| Compound | Symmetry | Functional | Remark | Result | measured |
|---|---|---|---|---|---|
| Cl6LiRuTl | P312, No. 149 | r2SCAN+rVV10 | - | band centre from the valence band top (filled shells, Cl 3p) -2.81 eV | - |
| BIrPt | P21/m, No. 11 | r²SCAN | - | interband ε2 (0.5 eV) 74; interband ε2 (0.75 eV) 71; interband ε2 (1 eV) 40; interband ε2 (1.25 eV) 31; interband ε2 (1.5 eV) 23; interband ε2 (2 eV) 17 | - |
| AgIn8Li2 | P4/mmm, No. 123 | r²SCAN | - | interband ε2 (3 eV) 6.7; interband ε2 (5 eV) 2.1 | - |
| In2Ni3Sn | P6/mmm, No. 191 | r²SCAN | - | formation energy -0.2 eV/atom | - |
| BaIn3Pt | I4mm, No. 107 | r²SCAN | - | elastic constant (C11) 93.9 GPa; elastic constant (C12) 24.5 GPa; elastic constant (C13) 52.8 GPa; elastic constant (C33) 90.8 GPa; elastic constant (C44) 25.9 GPa; elastic constant (C66) 20.6 GPa | - |
| SrLaTe2 | R-3m | r2SCAN+rVV10 | - | electrons per atom (filled shells, La 5d) 2.2; electrons per atom (filled shells, La 4f) 0.2; band centre from the Fermi level (filled shells, La 4f) -2.44 eV; electrons per atom (filled shells, Te 5s) 1.7; band centre from the Fermi level (filled shells, Te 5s) -12.17 eV; electrons per atom (filled shells, Te 5p) 4.9 | - |
| antiperovskite Mn3NPt | - | r²SCAN | - | theoretical band gap 0.0 eV | - |
| CaO5PbSi | C2/c, No. 15 | HSE06 | - | theoretical least direct gap 3.53 eV; theoretical band gap with spin-orbit coupling 3.34 eV; theoretical least direct gap with spin-orbit coupling 3.55 eV | - |
| CrVO3 | R-3 | r2SCAN+U | - | gap slope with pressure -10.0 meV/GPa; theoretical gap slope with log volume 2.30 eV; theoretical least direct gap slope with log volume 2.06 eV; log moment slope with log volume 0.25; hydrostatic bulk modulus 230 GPa | - |
| GaNOSn | Pca21, No. 29 | r2SCAN+rVV10 | - | gap slope with pressure -211 meV/GPa; theoretical gap slope with log volume 7.71 eV; theoretical least direct gap slope with log volume 7.71 eV; hydrostatic bulk modulus 36.5 GPa | - |
| Cs2NaSbF6 | R-3m | r²SCAN | - | formation energy -2.8 eV/atom | - |
| CuNiSi | P63/mmc, No. 194 | r²SCAN | - | reflectance (450 nm) 50 %; reflectance (550 nm) 53 %; reflectance (633 nm) 48 %; reflectance (650 nm) 47 % | - |
| AlCuGaMn | Pmmm, No. 47 | r²SCAN | - | permittivity at 633 nm (ε1) -0.27; permittivity at 633 nm (ε2) 17 | - |
| FInO4W | C2/m, No. 12 | r²SCAN | - | field gradient Vzz (In) 3.59 ×10²¹ V/m²; field gradient's asymmetry (In) 0.17; quadrupole coupling size (In) 67.0 MHz; highest NQR line (In) 11.1 MHz; field gradient Vzz (W) -4.05 ×10²¹ V/m²; field gradient's asymmetry (W) 0.37 | - |
| HfNZr | P3m1, No. 156 | r²SCAN | - | field gradient Vzz (Hf) -1.74 ×10²¹ V/m²; field gradient's asymmetry (Hf) 0.00; quadrupole coupling size (Hf) 141 MHz; highest NQR line (Hf) 30.3 MHz; field gradient Vzz (Zr) -0.96 ×10²¹ V/m²; field gradient's asymmetry (Zr) 0.00 | - |
| CoNbNiRh | Pmmm, No. 47 | r²SCAN | metallic, and in good metals electrons carry most of the heat | bulk over shear modulus 1.88; longitudinal sound speed 6.32 km/s; transverse sound speed 3.53 km/s; mean sound speed 3.92 km/s; Debye temperature 498 K; minimum lattice thermal conductivity 1.4 W/(m K) | - |
| AgMnTe3 | C2/c, No. 15 | r2SCAN+rVV10 | - | magnetisation 0.33 T; spin polarisation at Fermi level 64 % | - |
| AtBa2C2 | C2/c, No. 15 | r2SCAN+rVV10 | - | states at Fermi level with spin-orbit coupling 0.54 per eV per atom | - |
| B4Ca2Ir4Rh | Fmmm, No. 69 | r²SCAN | metallic, and in good metals electrons carry most of the heat | bulk over shear modulus 1.81; longitudinal sound speed 5.49 km/s; transverse sound speed 3.09 km/s; mean sound speed 3.44 km/s; Debye temperature 427 K; minimum lattice thermal conductivity 1.1 W/(m K) | - |
| LiO2Ti | Fddd, No. 70 | r2SCAN+U | - | shear modulus 91.5 GPa; Young's modulus 224 GPa; Poisson ratio 0.23; density 3.95 g/cm³; hydrostatic bulk modulus 122 GPa; universal anisotropy index 0.86 | LiO2Ti (Fm-3m): density 3.8 g/cm³ (powder, cubic, disordered Li and Ti) |
| calcite-type InBO3 | R-3c | r²SCAN | - | electrons per atom (filled shells, In 5s) 0.5; band centre from the valence band top (filled shells, In 5s) -5.53 eV; electrons per atom (filled shells, In 5p) 0.7; band centre from the valence band top (filled shells, In 5p) -3.91 eV; electrons per atom (filled shells, B 2p) 1.0; band centre from the valence band top (filled shells, B 2p) -4.38 eV | - |
| CoNbPtV | Pmmm, No. 47 | r²SCAN | - | states at the Fermi level per eV per atom of its element (Nb 4d) 0.69; states at the Fermi level per eV per atom of its element (V 3d) 0.90; states at the Fermi level per eV per atom of its element (Co 3d) 0.43; states at the Fermi level per eV per atom of its element (Pt 5d) 0.20 | - |
| AcBrO8Re2 | C2/m, No. 12 | r²SCAN | - | theoretical band gap 3.1 eV | - |
| FeGdSi | P4/nmm, No. 129 | r²SCAN | - | elastic constant (C11) 127 GPa; elastic constant (C12) 78.4 GPa; elastic constant (C13) 53.7 GPa; elastic constant (C33) 129 GPa; elastic constant (C44) 66.5 GPa; elastic constant (C66) 86.2 GPa | - |